BaIn2Sn6 in No. 71 by DFT-r2SCAN → reflectance at a wavelength of 450 nm 65 %, reflectance at a wavelength of 550 nm 66 %, reflectance at a wavelength of 633 nm 64 %, reflectance at a wavelength of 650 nm 64 %
Cs4CoO4 in I-42m by r²SCAN+U+rVV10 → average volume of cesium atoms by Bader partitioning 39.0 Å3, average volume of cobalt atoms by Bader partitioning 9.7 Å3, average volume of oxygen atoms by Bader partitioning 20.2 Å3
Ca2ZnBi2 in No. 36 by r²SCAN+rVV10 → C44 14.4 GPa, C55 30.4 GPa, C66 37.3 GPa
C8H5BrO4 in No. 2 by r²SCAN+rVV10 → effective hole mass 9° away from the [1−10] direction 2.6 m0, effective hole mass 16° away from the [110] direction 9.7 m0
BaPt2Zn4 in No. 136 by DFT-r2SCAN → Pt–Zn nearest-neighbor distance 2.61 Å, Ba–Pt nearest-neighbor distance 3.08 Å
Sr2Ir4SnGe3 in No. 115 by DFT-r2SCAN → bare plasma frequency ωpl 3.63 eV, root mean square (RMS) electron velocity on the Fermi surface 4.85 ×10⁵ m/s, product of resistivity and mean free path 19.3 ×10⁻¹⁶ Ω m², minimum plasma frequency 1.83 eV, largest principal plasma frequency 4.25 eV, ρλ product along the best axis 14.1 ×10⁻¹⁶ Ω m²
Y3Mg3PdAu2 in P-62m by DFT-r2SCAN → C11 102 GPa, C12 58.0 GPa, C13 68.8 GPa, C33 93.0 GPa, C44 33.6 GPa
Sr3Sn2 in No. 96 by r²SCAN shifted to the HSE06 gap → RI at 589 nm (polarization ⊥ c) 3.38, refractive index at 589 nm for light polarized along c 2.88
La2Pd4Al3Si in No. 115 by DFT-r2SCAN → ε′(633 nm) -6.9, imaginary part of the dielectric constant at a wavelength of 633 nm 13
Ni2HfSn in No. 194 by DFT-r2SCAN → bare plasma frequency ωpl 3.65 eV, root mean square (RMS) electron velocity on the Fermi surface 3.30 ×10⁵ m/s, product of resistivity and mean free path 14.3 ×10⁻¹⁶ Ω m², minimum plasma frequency 2.63 eV, largest principal plasma frequency 4.07 eV, ρλ product along the best axis 12.6 ×10⁻¹⁶ Ω m²
Na2Cr2O7 in P-1 by DFT-r2SCAN → volume 14.2 Å³/atom
TlNbO4 in P2/c by DFT-r2SCAN → effective hole mass 16° away from the [10−1] direction 1.3 m0, effective hole mass 13° away from the [101] direction 2.5 m0, hole effective mass along b 3.4 m0